Computed values

Compound	Space group	Method	Remark	Magnetic moment per atom [μB per atom]
beryllium arsenide	#206	DFT-r2SCAN	-	0.00
EuB3O6	#15	DFT-r2SCAN	the magnetic order is undecided	0.60
GdRhF6	#148	DFT-r2SCAN	-	0.88
Re3S2I2Br3	#12	DFT-PBE	-	0.00
BaLa2ThO6	#11	DFT-r2SCAN	-	0.00
Pr2Co2SiC	#71	DFT-PBE	4f moments left out	0.00
BaNi2Sb2	C2/m	r2SCAN+rVV10	-	0.00
Rb2Mg2AsP	#99	r2SCAN+rVV10	-	0.00
Ba2MnAs2	#72	DFT-PBE	-	0.00
Rb3YCl6	#84	r2SCAN+rVV10	-	0.00
Rb2Mn2CrS4	#72	DFT-r2SCAN	-	0.00
La3ScSe6	#167	r2SCAN+rVV10	-	0.00
Sc2Pt	#62	DFT-r2SCAN	-	0.00
V5Si3N	#193	DFT-r2SCAN	-	0.00
Fr3AuPb4	#115	r2SCAN+rVV10	-	0.00
UPd2Ga3	#191	DFT-r2SCAN	the magnetic order is undecided	0.00
SrHgIn3	#107	DFT-r2SCAN	-	0.00
Cs2BiCuBr6	Fm-3m	DFT-r2SCAN	-	0.00
CrCo	P4/mmm	DFT-PBE	-	0.00
beryllium carbonate	#9	PBE0	-	0.00
Na4Mg3Nb2O10	P1	DFT-r2SCAN	-	0.00
cesium hexafluorovanadate(V)	#148	r2SCAN+U	-	0.00
Li4LaGe2	R-3m	DFT-r2SCAN	-	0.00
Ba3PbBr8	#139	DFT-r2SCAN	-	0.00
Tc2OsC	#187	DFT-r2SCAN	-	0.00
Ga2SeS2	#44	r2SCAN+rVV10	-	0.00
BaCaTa2O6	P4/mmm	DFT-r2SCAN	-	0.00
KAsTe2	#15	DFT-r2SCAN	-	0.00
Y8P3I8	#164	r2SCAN+rVV10	the magnetic order is undecided	0.09
LaBiMn2O6	R3	DFT-PBE	-	0.80
LiTiSi2O6 pyroxene	-	r2SCAN+U	the magnetic order is undecided	0.10
Rb2HfOF4	#62	r2SCAN+rVV10	-	0.00